triclinic Mo4Cs2O13 (No. 2), O-site F; the study of a defect in HSE06 (with r2SCAN+rVV10's lattice and size correction); HSE06 defect acceptor level above the VBM: 4.24 eV; HSE06 ionization energy of the deepest defect level, measured from the nearer band edge: 1.75 eV; HSE06 donor transition level of the dopant below the conduction-band minimum: 1.75 eV
rhombohedral Pb3As2 (No. 166), (0001) surface; r2SCAN+rVV10; work function Φ: 3.5 eV
orthorhombic SrSi2O5 (No. 64); HSE06; calculated band gap E_g: 6.2 eV
orthorhombic SbSi4Te5 (No. 71); a learned potential, on slabs that it relaxed and DFT didn't; average surface energy of the equilibrium crystal shape from slabs relaxed with a machine-learned potential rather than DFT: 0.31 J m⁻²; area fraction of the dominant facet family in the Wulff shape (MLIP-relaxed slabs, no DFT relaxation): 36 %; equilibrium morphology flatness from MLFF-optimised slabs without DFT re-optimisation: 1.238; elongation of the Wulff polyhedron based on surface slabs relaxed by a machine-learned force field instead of DFT: 1.01; sphericity of the equilibrium crystal shape from slabs relaxed with a machine-learning potential rather than DFT: 0.95
Ti3Ge2 (P4/mbm); PBEsol; cell volume per atom: 16 Å³ per atom
orthorhombic Sc5Si6 (No. 65), (131) surface; r2SCAN; work function Φ: 4.1 eV
rhombohedral BaCs4I6 (No. 167); HSE06; calculated minimum direct energy gap: 4.92 eV; calculated E_g^SOC: 4.58 eV
orthorhombic CuY2O4 (No. 64); r2SCAN; density ρ: 5.80 g/cm3; decomposition energy (negative if stable): 19 meV/atom; atomisation energy per atom: 6.32 eV atom⁻¹
hexagonal Ga2Ni3Sc (No. 194); r2SCAN; E_f: -0.6 eV atom⁻¹
tetragonal AlW (No. 129), (001) surface; r2SCAN; work function Φ: 3.7 eV
Sc5Ga2Sb (Cmcm); r2SCAN+rVV10; density ρ: 4.71 g/cm3; decomposition energy (negative if stable): -16 meV/atom; atomisation energy per atom: 4.51 eV atom⁻¹; Fermi-level density of states: 0.48 per eV per atom
monoclinic InScS3 (No. 12); r2SCAN; B_0: 48 GPa
orthorhombic SnTi2CaO6 (No. 31); a search for surface states (r2SCAN) (remark: may differ on a face or cut of like energy); calculated energy range of the band gap covered by surface states: 0.00 eV; calculated extent of occupied surface states into the band gap: 0.00 eV; calculated band gap narrowing due to unoccupied surface states: 0.00 eV
tetragonal V2Ni2PbO8 (No. 110), neutral O vacancy; r2SCAN+U; total magnetic moment difference (cell with one vacancy minus perfect cell): 0.00 μ_B
triclinic AuIr17La27 (No. 1); r2SCAN (remark: the magnetic order is undecided); maximum local moment m_max: 0.03 μ_B; μ_0M: 0.02 T; magnitude of the spin polarization at the Fermi level: 10 %
monoclinic W2BaO6 (No. 12); r2SCAN; STH level depth: 1.51 eV; self-trapping energy of the hole polaron: 0.698 eV
rhombohedral IrBa4O6 (No. 167); HSE06; calculated minimum direct energy gap: 1.53 eV
tetragonal BeSiSb2 (No. 122); r2SCAN+rVV10; density ρ: 4.79 g/cm3; atomisation energy per atom: 3.53 eV atom⁻¹
tetragonal BeCu2SiTe4 (No. 121); HSE06+D3; calculated band gap E_g: 0.9 eV
tetragonal ordered Mg0.5Cd0.5Te (No. 115); vdW-DF3-opt2; density ρ: 4.74 g/cm3; decomposition energy (negative if stable): 2 meV/atom
triclinic FeCo3La4O12 (No. 2); r2SCAN+U; cell volume per atom: 12 Å³ per atom
tetragonal ZnBeSi2P4 (No. 82); r2SCAN; minimum site-exchange energy of two unlike atoms: 0.00 eV
orthorhombic Zn3IrSr4 (No. 25); r2SCAN; cell volume per atom: 30 Å³ per atom
monoclinic Al2Ca6O (No. 12); r2SCAN; density ρ: 2.14 g/cm3; decomposition energy (negative if stable): 52 meV/atom; atomisation energy per atom: 3.31 eV atom⁻¹; Fermi-level density of states: 0.37 per eV per atom